Simulation summary

formula  symmetry  functional  result
MAX-phase Ti2GaN  -  DFT-r2SCAN  root-mean-square Fermi speed ⟨v_F²⟩^(1/2) 4.21 10⁵ m/s; plasma frequency ωp along a 3.84 eV; intraband plasma frequency for b-axis polarisation 3.84 eV; c-axis plasma frequency 3.77 eV; largest plasma frequency divided by the smallest 1.02
ScHf3N4  Pm-3m  DFT-r2SCAN  root-mean-square Fermi speed ⟨v_F²⟩^(1/2) 10.68 10⁵ m/s; plasma frequency ωp along a 8.03 eV; intraband plasma frequency for b-axis polarisation 8.03 eV; c-axis plasma frequency 8.03 eV